GeS2 in non-crystalline form, reaction Ge-S + H2S → Ge-SH + H-S of one molecule with one Ge-S bond, averaged over 3 representative bonds
functional: PBE0-D3(BJ) on r²SCAN+rVV10 geometries
remark: the same calculation in r2SCAN+rVV10 missed its lab check on reaction energies; a learned potential made the glass
ΔEr with respect to the isolated gas molecule and the empty glass host (exothermic if < 0): 0.22 eV